We ran r2SCAN+rVV10 on ML antimonene on a NiAl(110) electrode and found that its energy per unit area to separate the interface into unrelaxed slabs is 1.139 J m-2, its sheet-to-surface distance is 2.423 Å, its WF of the contact is 4.893 eV and its E_vac(with sheet) − E_vac(without sheet) is -0.665 eV.
We ran r2SCAN+rVV10 on ML PdS2 on a VTe2 electrode and found that its energy per unit area to separate the interface into unrelaxed slabs is 0.292 J m-2, its sheet-to-surface distance is 3.305 Å, its WF of the contact is 4.799 eV and its E_vac(with sheet) − E_vac(without sheet) is 0.111 eV.